DFT results

When Ta on C's site in 4H-SiC (P63mc) (4H polytype, quasi-cubic (k) C site, charge +2, 1 unpaired electron, Ta relaxed off the site, no free-carrier scattering, 1e20 defects/cm³, averaged over directions) is calculated with r²SCAN + T-matrix and Boltzmann transport (remark: this method missed its lab check on dopants that give free carriers; leaves out scattering by the defect's spin or reorientation), the lattice thermal conductivity at 300 K (with only the defect's mass change) is 134 W/(m K). We ran PBEsol (partly with r²SCAN force constants) + T-matrix and Boltzmann transport on a Pt_Zn center in wurtzite zinc monoxide (P6_3mc) (charge -1, 1 unpaired electron, Pt relaxed off the site, no free-carrier scattering, averaged over directions) (remark: the same calculation in r2SCAN missed its lab check on dopants that give free carriers; the defect's scattering is probably a little low; leaves out scattering by the defect's spin or reorientation) and found that its lattice thermal conductivity at 300 K (1e17 defects/cm³) is 46.2 W/(m K), its lattice thermal conductivity at 300 K (1e18 defects/cm³) is 44.9 W/(m K), its lattice thermal conductivity at 300 K (1e19 defects/cm³) is 37.0 W/(m K), its lattice thermal conductivity at 300 K (1e20 defects/cm³) is 19.1 W/(m K) and its lattice thermal conductivity at 300 K (1e21 defects/cm³) is 5.91 W/(m K).